Crystal  Space group  System  Method  Remark  Result
W substituting for Ru at the Σ7 (321)[-111] symmetric tilt grain boundary in CsCl-type RuAl  -  substituting for Ru 1.4 Å from the boundary plane, one solute atom per 1.00 nm²  DFT-r2SCAN  not checked against measurements  segregation energy E_seg (zero: solute substituting in bulk RuAl, negative: bound) -0.56 eV
silicon  -  pair made of substitutional Sn and substitutional Se, charge +1, spin 1/2, about C3v symmetry, nucleus: Si with 3 Si at 2.34 Å and 1 Se at 2.51 Å, with the most spin, mean of 3 alike  DFT-HSE06  probably depends on the cell's size; the isotropic part lacks core polarization  Fermi-contact hyperfine coupling a for silicon-29 -25.4 MHz; silicon-29 dipolar hyperfine coupling constant (A∥ − A_iso)/2 -13.7 MHz
reaction Hf(N(CH3)2)2Cp(NH)* → Hf(N(CH3)2)2(Cp)* + NH* on Hf/N-terminated HfN(100)  -  -  harmonic transition-state theory on optB88-vdW//rev-vdW-DF2  the same calculation in rev-vdW-DF2 missed its lab check on barriers; the barrier may be far too high, as the path may not begin at the reactant's lowest pose; only an estimate, as no saddle converged  log10 k_fwd (s⁻¹) at 200 °C -5.4; log10 k_fwd (s⁻¹) at 300 °C -2.1; log10 k_fwd (s⁻¹) at 400 °C 0.2; log10 of the backward rate constant in site⁻¹ s⁻¹ at 300 °C and unit coverages 8.6
W in place of Hf at the 180° domain wall on (100) in polar orthorhombic (Pca21) HfO2  -  with the tetragonal pattern kept and the polar layers in register, charge +2, defect at (0, 0, 0) of the non-polar parent's cell, one defect per 51 Å² of wall  PBEsol on r2SCAN+rVV10 geometries  not checked against measurements; the fixed cell favours places midway through a step; uncorrected for its images' field, which can attract the wall  binding energy of the defect to the domain wall, positive for attraction 0.095 eV
uncovered (111) face of iridium  -  band of the umbrella of CH3 bonded to O (one mode per cell) at the reacting site before the step OMe* + H* → MeOH (earlier: MeOH dissociates at a bond to H), 1.0 nm² cell  r2SCAN+rVV10  not checked against measurements  out-of-plane IR intensity per cell 1.7 km/mol
zinc oxide  -  pair made of a missing Zn atom and Zn-site In, net spin 2 μB at charge +1 and 1 μB at charge 0  DFT-r2SCAN  one charge would lose its carrier to a band; depends on the cell's size  generalised configuration coordinate offset ΔQ between the +1 and 0 charge states 1.18 amu^½ Å; peak atomic displacement for the +1/0 charge-state pair 0.07 angstrom
Pt(111)/w-Al0.67Sc0.33N(0001)/Pt(111) capacitor in short circuit  -  8 cation planes thick, ordered alloy with zigzag chains of the rarer cation, fcc Pt strained to fit the film, abrupt single-domain model, polarized from bottom to top, with one added H atom in the layer of cation plane 4 from the bottom, one per 55 Å², neutral cell, planes counted from the interface that the polarization points away from  r2SCAN+rVV10  not checked against measurements  out-of-plane polar off-centering of cations relative to anions in cation plane 1 0.38 angstrom; out-of-plane polar off-centering of cations relative to anions in cation plane 2 0.45 angstrom; out-of-plane polar off-centering of cations relative to anions in cation plane 3 0.44 angstrom; out-of-plane polar off-centering of cations relative to anions in cation plane 4 0.54 angstrom; out-of-plane polar off-centering of cations relative to anions in cation plane 5 0.55 angstrom; out-of-plane polar off-centering of cations relative to anions in cation plane 6 0.55 angstrom
A-type lanthanum oxide  -  pair made of a missing O atom and La-site Al, charge -1, spin 1/2, on the O site with 4 La at a mean 2.39 Å, about Cs symmetry, nucleus: La with 6 O at 2.35 to 2.86 Å, 3.83 Å from the atom with the most spin  r2SCAN on HSE06 geometries  -  spin density integrated over the atom's Voronoi cell 0.137 electrons
α-alumina  R-3c, No. 167  pair made of Al-site La and O-site F, charge 0, spin 1/2, about C1 symmetry, nucleus: O with 4 Al at 1.87 to 2.01 Å, 1.9 Å from the atom with the most spin  r2SCAN on HSE06 geometries  this charge is never the stable one; in a test radical the isotropic part was over 25% off the all-electron value  isotropic ¹⁷O HFCC -63.8 MHz; ¹⁷O dipolar hyperfine coupling T (A∥ = a_iso + 2T) -5.01 MHz
dititanium nitride  P4_2/mnm, No. 136  argon trapped by the titanium vacancy, Ar next to 4 N and 5 Ti  DFT-r2SCAN  -  Bader charge on Ar -0.26 e; argon atomic volume V from Bader partitioning 15.7 Å3
clean Ge(100)-p(2×2) with buckled dimers  -  band of the symmetric N-C stretch of CH3 bonded to N (the lower in wavenumber of 2 such; one mode per cell) at the reacting site after the step Hf(NMe2)4 → Hf(NMe2)3* + NMe2*, 1.3 nm² cell  r2SCAN+rVV10  the product may have lower forms  average length of the stretching bonds 1.474 angstrom; Cartesian interatomic force constant along the bond 17.6 eV/Å²
gas-phase dissociative electron attachment e⁻ + InCl3(NCMe) → InCl2(NCMe) + Cl⁻  -  NCMe: acetonitrile  CCSD(T)//ωB97X-D3(BJ)  not checked against measurements  Eth (thermochemical, 0 K) 0.48 eV
intermediate in the gas-phase ligand-exchange reaction HfF4 + Ga(CH3)3 → Hf(CH3)F3 + Ga(CH3)2F  -  singlet, with both the old and the new bonds  PW6B95-D3(BJ)//ωB97X-D3(BJ)  not checked against measurements  ΔH(298 K) relative to separated reactants -46.7 kJ mol⁻¹
cubic Sc2O3  Ia-3  K migration by the interstitial mechanism, path: the lowest for long-range travel, charge +1  DFT-PBEsol  not checked against measurements  migration energy 1.84 eV
a shorted capacitor of monoclinic (P21/c) Hf0.5Zr0.5O2 (001) between O-ended RuO2(100) electrodes  -  8 cation planes thick, ordered alloy, clamped to the polar phase's lattice, twofold axis a along the polar phase's long axis, rutile RuO2 strained to fit the film, abrupt single-domain model  r2SCAN+rVV10  not checked against measurements  magnitude of the normal component of the electric field within the film 0.0 MV/cm
surface reaction MoOCl4* + H* → MoOCl3* + HCl* on an Mo/Si-terminated tetragonal MoSi2(110) slab  -  -  optB88-vdW//rev-vdW-DF2  this method puts whole depositions too far uphill  reaction energy with each species adsorbed separately 0.47 eV
4H-SiC(11-20), otherwise H-terminated  -  reaction H(g) + SiH2Cl* → SiH2* + HCl(g) (abstraction by a radical) at a surface Si atom, a neighbouring C bears H, 1.07 nm² cell  rev-vdW-DF2//r2SCAN+rVV10  not checked against measurements; the reference surface relaxed to a lower form  adsorption energy before reaction (negative if bound) -0.03 eV; ΔE_rxn from the separated reactants to the separated products -0.10 eV
reaction NiCl2* + Si* -> NiCl* + SiCl* on silicon-terminated NiSi2(111) precovered with 15.6 Si/nm²  -  1.15 nm² cell  r2SCAN+rVV10//rev-vdW-DF2  the same calculation in rev-vdW-DF2 missed its lab check on clean surfaces' barriers; an adsorbed state may be short-lived; the surface itself rearranges; a lower path, on which other bonds change too, may exist; the path may rise further; only an estimate, as no saddle converged  reverse activation barrier from the separately adsorbed products 1.05 eV
α-cristobalite SiO2(101) with 4.9 NH2 per nm²  -  etch step (*O)2Si(OH)2 + H2O(g) + H2O(g) → (*O)Si(OH)3 + *OH + H2O(g) (H2O breaking the Si-O back bond, with a second H2O as the proton's relay; once the site has reacted with 1 H2O), 1.63 nm² cell  transition-state theory on HSE06-D3(BJ)//r2SCAN+rVV10  r2SCAN+rVV10 missed its lab check on barriers; a higher saddle may lie on the way; a lower path may exist; the products lie above the transition state; the surface is metastable, as it has a lower form  common logarithm of the rate coefficient in s⁻¹ for crossing the barrier from the adsorbed state at 25 °C -7.1; common logarithm of the rate coefficient in s⁻¹ for crossing the barrier from the adsorbed state at 250 °C 0.4; common logarithm of the rate coefficient in s⁻¹ for crossing the barrier from the adsorbed state at 600 °C 4.2
a-In-Ga-O (cation ratio In:Ga = 3:1)  -  In atom (bonded to 5 O; 3.95 Å from the defect) at an O vacancy (charge +2; the missing O was bonded to 3 In; nearest metals In at 2.2 Å, In at 2.3 Å, In at 2.4 Å, Ga at 3.6 Å and Ga at 3.8 Å)  HSE06 on r2SCAN geometries  such values missed their lab check, which had only other elements; a learned potential made the glass; includes a lasting rearrangement of the glass  ¹¹⁵In NMR quadrupolar coupling parameter C_Q -282 MHz
a-In-Ga-O (cation ratio In:Ga = 2:1)  -  O atom (bonded to 4 In and 1 Ga; 2.94 Å from the defect) at interstitial H (charge -1; as H on metal; nearest metals Ga at 1.6 Å, In at 2.1 Å, In at 2.6 Å, In at 3.2 Å and In at 3.5 Å)  LAK on r2SCAN geometries  such values missed their lab check; a learned potential made the glass; usually not the lowest form at this charge; the sign means little, as η is near 1  ¹⁷O quadrupolar coupling constant C_Q -2.39 MHz
ferroelectric orthorhombic hafnium oxide  -  pair made of Hf-site Mg and Hf-site La, charge 0, spin 1/2, about C1 symmetry, nucleus: Mg with 7 O at 2.00 to 2.46 Å, part of the defect, 2.46 Å from the atom with the most spin  DFT-HSE06  the electron may be partly the host's own; the isotropic part lacks core polarization  smallest-magnitude principal value of the ²⁵Mg hyperfine tensor 0.27 MHz; principal value of A(²⁵Mg) with the second-largest magnitude 0.97 MHz; largest-magnitude ²⁵Mg A-tensor eigenvalue 0.99 MHz
PtSe2/CuBiP2Se6 heterostructure (monolayer on polar monolayer)  -  √3×√3 on 1×1 cells, rotated by 30°, the polar layer strained to fit, as the polar layer's dipole switches from away from PtSe2 to toward it  HSE06-D3(BJ) on r2SCAN+rVV10 geometries  not checked against measurements  change in the vacuum electrostatic potential offset V_top − V_bottom 0.530 V
amorphous In-Ga-Zn oxide (In:Ga:Zn = 2:1:3)  -  In atom (bonded to 6 O at 2.09 to 2.52 Å), defect-free, quenched sample 3  DFT-r2SCAN  such values missed their lab check, which had only other elements; a learned potential made the glass  ¹¹⁵In NMR quadrupolar coupling parameter C_Q 211 MHz; asymmetry ηQ of the quadrupole coupling tensor 0.60
tungsten carbide  P-6m2, No. 187  WC-type structure, in biaxial tension in (10-10), equal strains in the plane, free along its normal  DFT-r2SCAN  -  biaxial elastic modulus M at small strain 925 GPa
AlTi2N  P6_3/mmc, No. 194  Al-site La  DFT-r2SCAN  -  Bader charge on La -0.15 e; La magnetic moment 0 μB; V_rel 11.5 Å3; nearest La–Ti separation 2.86 angstrom; nearest La–Al separation 3.11 angstrom
single F-for-O substitution in a low-density model of amorphous InGaZnO4 at 5.24 g/cm³  -  at an O site originally bonded to Zn at 1.99 Å, Zn at 2.00 Å, In at 2.05 Å, In at 2.16 Å  DFT-HSE06  a learned potential made the glass; not checked against measurements; one site in one model; includes a lasting rearrangement of the glass  Fermi level, counted upwards from the conduction band minimum, at which the ion takes two electrons and parts into a neutral O vacancy and a distant ion (charge +1) 0.63 eV
near-interfacial H_i defect in an a-ZrO2/a-Al2O3 stack  -  0.3 Å into the amorphous Al2O3 from interface 2, bonded to 1 O at charge +1, bonded to 2 Zr at charge -1  HISS  one site in one model; its depth differs with its charge; the same calculation in HSE06 missed its lab check  trap energy ET − EV for the +1/-1 transition, with respect to the a-ZrO2 valence band 4.17 eV
As dangling bond (backed by two Ga and one As) with S in place of the As near the interface of Al2O3 on As-terminated GaAs(001)  -  1.2 Å into the GaAs from interface 2, the lower As-terminated (001) face of GaAs against Al2O3  DFT-r2SCAN  one site in one model; not checked against measurements  passivation reaction energy (negative if exothermic) exchanging atoms with orthorhombic S8 and grey As (Fermi level at mid-gap of GaAs) -0.21 eV
a-HfO2 on a-In3GaZn2O8  -  added N atom (bonded to 1 O at 1.52 Å, 1 Zn at 2.01 Å and 2 Hf at 2.12 to 2.14 Å; 0.2 Å into the amorphous HfO2 from the interface) at an O vacancy with added NH (charge +2; 0.4 Å into the amorphous In3GaZn2O8 from the interface) in a stack  HSE06 ΔSCF  atoms' shifts narrowly missed their lab check; one small model of the interface; includes a wider rearrangement of the stack; the passivant doesn't stay bonded at the defect; a lower structure may be missing  core-level N 1s binding energy (on a scale that puts the mean O 1s line of the amorphous HfO2 at 531 eV, calibrated to one measured line of each element) 399.28 eV
diffusion of the pair of substitutional Cu and a vacancy on Co sites in bulk fluorite CoSi2  -  -  RPBE  not checked against measurements  Em 2.48 eV
H-passivated AlN(0001), except at the reaction site  -  reaction Ga(C2H5)3(g) + NH2* → NH(Ga(C2H5)2)* + C2H6(g) (exchange with a surface group; the two bonds swap partners) at a surface Al atom, H on three top atoms in four, a neighbouring Al bears H, 1.00 nm² cell  ωB97M-V//r2SCAN+rVV10  not checked against measurements; a higher saddle may lie on the way; a lower path may exist; the saddle covers only a later part of the step; the saddle may be that of another motion; the surface rearranged as it relaxed  activation barrier relative to an intermediate 1.51 eV; TS energy vs. separated reactants -1.13 eV; overall energy barrier including desorption (largest rise from any state to a later one) 1.74 eV